{"formula": "Co2CsAs2", "sg": "I4/mmm, no. 139", "xc": "DFT (PBEsol)", "density of states within about 0.2 eV of the Fermi level [states/eV per atom]": 0.419}
{"formula": "rock-salt AlAs", "sg": "Fm-3m", "xc": "SCAN", "density of states within about 0.2 eV of the Fermi level [states/eV per atom]": 0.362, "mean Fermi velocity [10⁵ m/s]": 7.508, "energy relative to the wurtzite structure [meV/atom]": 350.7}
{"formula": "Cu4NbTi", "sg": "F-43m, no. 216", "xc": "MS2", "density of states within about 0.2 eV of the Fermi level [states/eV per atom]": 1.647}
{"formula": "Al2NiTi", "sg": "Fm-3m, no. 225", "case": "at p = 4.5 GPa", "xc": "DFT (PBE)", "density of states within about 0.2 eV of the Fermi level [states/eV per atom]": 1.007, "mean Fermi velocity [10⁵ m/s]": 2.237, "spin polarisation near the Fermi level [%]": 5.98}
{"formula": "cubic FeBaO3", "sg": "Pm-3m, no. 221", "xc": "DFT (PBEsol)", "density of states within about 0.2 eV of the Fermi level [states/eV per atom]": 0.231, "spin polarisation near the Fermi level [%]": -22.74, "largest spin moment on one atom [μB]": 2.798}
{"formula": "BiSbTe3", "sg": "Immm", "xc": "DFT (PBE)", "density of states within about 0.2 eV of the Fermi level [states/eV per atom]": 0.673}
{"formula": "tetragonal Mo2N", "case": "ε_[100] = +1.5%, uniaxial", "xc": "rev-vdW-DF2", "density of states within about 0.2 eV of the Fermi level [states/eV per atom]": 0.665}
{"formula": "Ni3CoSi4", "sg": "R3, no. 146", "case": "+2% equibiaxial strain in (0001), other strain components zero", "xc": "DFT (PBE)", "density of states within about 0.2 eV of the Fermi level [states/eV per atom]": 0.347, "energy relative to the unstrained cell [meV/atom]": 11.68, "mean in-plane stress, positive in tension [GPa]": 7.812}
{"formula": "SbGaSe2Te", "sg": "C2/m, no. 12", "case": "+3% equibiaxial strain in (100), other strain components zero", "xc": "DFT-LDA", "remark": "doubtful", "density of states within about 0.2 eV of the Fermi level [states/eV per atom]": 0.290}
{"formula": "InBe3", "sg": "P-6m2, no. 187", "case": "same cell size and shape as Be3Al", "xc": "r2SCAN meta-GGA", "remark": "doubtful: it relaxed to a cell whose proportions differ from the given one's by over 8%", "density of states within about 0.2 eV of the Fermi level [states/eV per atom]": 0.387, "mean Fermi velocity [10⁵ m/s]": 7.297}
{"formula": "HfBe5", "sg": "P6/mmm, no. 191", "xc": "r2SCAN meta-GGA", "density of states within about 0.2 eV of the Fermi level [states/eV per atom]": 0.212}
{"formula": "VTiO4", "sg": "Cmmm, no. 65", "xc": "DFT (PBE)", "density of states within about 0.2 eV of the Fermi level [states/eV per atom]": 0.463, "spin polarisation near the Fermi level [%]": 99.87, "largest spin moment on one atom [μB]": 1.087}